Computed values

formula & symmetry & case & expt. & theory & remark & result \\
\hline
AuIn$_{2}$Sn$_{2}$ & C2/c & uniaxially strained by +3.6% along [001] & - & DFT (PBE) & - & maximum first-shell bond length around tin 3.135 angstrom; mean ε$_{trans}$ -1.267 % \\
GeSiO$_{4}$ & P-42$_{1}$m & - & - & HSE06@PBE & - & computed E$_{g}$^dir 4.817 eV \\
HfZr & P-6m2 & - & - & PET-OMat-S (machine-learned potential) & - & incompressibility 97 GPa \\
CaSrSn$_{2}$O$_{6}$ & P4/mmm & - & - & PBE0 & - & computed E$_{g}$^dir 4.378 eV \\
CuAu & Pm-3m & with the lattice vectors of CuZn & - & DFT (PBEsol) & - & avg. NN distance r$_{NN}$ 2.524 angstrom; mean distance between the gold site and the 8 closest atoms 2.524 angstrom \\
NbMoN$_{2}$ & P3m1 & - & - & DFT (PBEsol) & - & mean atomic volume 12 A^3/atom \\
NiAs-type MoN & P6$_{3}$/mmc & - & MoN (phase not stated): formation enthalpy -17 kcal/mol & revTPSS & doubtful: it includes the strain energy of another functional's geometry & formation enthalpy -0.2 eV/atom \\
IrPd$_{2}$NiGe$_{2}$ & P-4m2 & uniaxially strained by -1.6% along [001] & - & DFT (PBE) & - & cell parameter a 3.752 angstrom; length of lattice vector c 6.327 angstrom; ρ$_{calc}$ 11.36 g/cm^3; avg. NN distance r$_{NN}$ 2.435 angstrom; d$_{min}$(Ge–first shell) 2.430 angstrom; maximum first-shell bond length around germanium 2.760 angstrom \\
GeGaSbS$_{4}$ & I-4m2 & - & - & DFT (PBEsol) & - & ρ$_{calc}$ 4.500 g/cm^3; avg. NN distance r$_{NN}$ 2.472 angstrom; cell parameter a 5.307 angstrom; length of lattice vector c 10.28 angstrom; mean distance between the gallium site and the 6 closest atoms 2.563 angstrom \\
InGa$_{3}$Al$_{2}$N$_{6}$ & Cm & - & - & DFT (r2SCAN) & - & average electron effective mass 0.20 m₀ \\
SmSbTe & P4/nmm & - & - & SCAN & - & computed E$_{g}$ 0.0 eV \\
TiS$_{2}$ & P-3m1 & under uniaxial strain of +2.4% in the [1-100] direction, other dimensions fixed & - & PBE+D3(BJ) & - & average v$_{F}$ 3.026 10⁵ m/s; strain energy 4.503 meV per atom; uniaxial tensile stress (negative in compression) 3.303 GPa \\
MoWO$_{4}$ & Pc & with the lattice vectors of HfWO$_{4}$ & - & DFT (PBE) & - & computed E$_{g}$ 0.0 eV \\
Sb$_{2}$Se$_{3}$ & Pnma & - & electron mass 2.2 m_e & r2SCAN+D3(BJ) & - & average electron effective mass 0.18 m₀ \\
MnCoS$_{2}$ & R-3m & uniaxially strained by +2% along [0001] & - & DFT (PBEsol) & - & cell parameter a 3.400 angstrom; length of lattice vector c 16.30 angstrom; ρ$_{calc}$ 5.436 g/cm^3; avg. NN distance r$_{NN}$ 2.350 angstrom; d$_{min}$(S–first shell) 2.310 angstrom; maximum first-shell bond length around sulfur 2.470 angstrom \\
TaRu$_{2}$Al & P4/mmm & - & - & DFT (PBE) & - & formation enthalpy -0.7 eV/atom \\
Pb$_{2}$ZrTiO$_{6}$ & P4/mmm & - & - & B3LYP & - & computed E$_{g}$ 3.8 eV \\
Ni$_{2}$AlAs & Pmc2$_{1}$ & biaxial ε$_{∥}$ = +1%, (100) plane & - & SevenNet-0 (machine-learned potential) & - & strain energy 0.679 meV per atom; average in-plane stress (tensile positive) 0.823 GPa \\
Cu2InAlO4 & C2/m & +1% uniaxial strain along [100] & - & SevenNet-0+D3(BJ) (machine-learned potential) & - & mean atomic volume 12 A^3/atom \\
wurtzite GaAs & P6$_{3}$mc & - & GaAs (F-43m): shear modulus 48.7 GPa, Young's modulus 117 GPa & GFN1-xTB (tight binding) & - & arithmetic mean of the Voigt and Reuss shear moduli 28.91 GPa; aggregate Young's modulus Y (VRH) 73.66 GPa; elastic constant C$_{11}$ 96.61 GPa; elastic constant C$_{12}$ 36.64 GPa; elastic constant C$_{13}$ 26.46 GPa; elastic constant C$_{33}$ 117.3 GPa \\
In$_{4}$PAs$_{3}$ & I-42m & - & - & GFN1-xTB (tight binding) & - & arithmetic mean of the Voigt and Reuss shear moduli 15.58 GPa; aggregate Young's modulus Y (VRH) 42.79 GPa; elastic constant C$_{11}$ 70.14 GPa; elastic constant C$_{12}$ 49.13 GPa; elastic constant C$_{13}$ 49.18 GPa; elastic constant C$_{33}$ 69.98 GPa \\
Na$_{5}$AgF$_{6}$ & P2/m & under uniaxial strain of +2.4% in the [100] direction, other dimensions fixed & - & DFT (PBE) & - & strain energy 1.443 meV per atom; uniaxial tensile stress (negative in compression) 1.772 GPa \\
Ru$_{3}$Al & Fm-3m & - & - & DFT (LDA) & without LO-TO splitting & highest phonon wavenumber at q = 0 (without LO–TO splitting) 312 cm^-1 \\
Mg3SeTe2 & I-4m2 & - & - & DFT (PBEsol) & - & Debye temperature Θ$_{D}$ from the average sound velocity 197.8 K \\
InScO$_{3}$ & P6$_{3}$/mmc & - & - & DFT (PBEsol) & - & lowest q = 0 optical phonon frequency ν$_{opt}$ (minus sign if imaginary) 69.31 cm^-1; average high-frequency dielectric constant 4.680 \\
WNbS$_{2}$Se$_{2}$ & P3m1 & - & - & GFN1-xTB (tight binding) & without LO-TO splitting & highest phonon wavenumber at q = 0 (without LO–TO splitting) 408 cm^-1 \\
CoNi3 & R-3m & - & CoNi3 (Fm-3m): ordered moment 1.9 μB (for Co, neutron diffraction) & DFT (PBEsol) & - & density of states N(E) averaged over approximately E$_{F}$ ± 0.2 eV 1.215 states/eV per atom; average v$_{F}$ 2.985 10⁵ m/s; spin polarization near E$_{F}$ -73.58 %; largest local magnetic moment (spin contribution) 1.738 μ_B \\
AlB$_{3}$N$_{4}$ & Pmm2 & - & - & DFT (LDA) & - & computed E$_{g}$ 2.3 eV \\
SnHf$_{2}$N$_{4}$ & Imma & - & - & PBE0@PBE & - & computed E$_{g}$^dir 3.478 eV \\
HfZrO4 & I41/a & +3% shear strain between [110] and [001] & - & DFT (PBE) & - & avg. NN distance r$_{NN}$ 2.064 angstrom; d$_{min}$(Hf–first shell) 2.083 angstrom; maximum first-shell bond length around hafnium 2.097 angstrom \\
Pb$_{3}$S$_{2}$Se & I4/mmm & biaxial ε$_{∥}$ = +1%, (001) plane & - & GLLB-SC & - & computed E$_{g}$^dir 0.934 eV \\
ZrPtSe$_{4}$ & - & 2D slab & - & DFT (PBE) & - & avg. NN distance r$_{NN}$ 2.591 angstrom; out-of-plane distance between the outermost atoms 3.214 angstrom; cell parameter a 3.772 angstrom; cell length b 6.195 angstrom; mean distance between the zirconium site and the 6 closest atoms 2.701 angstrom \\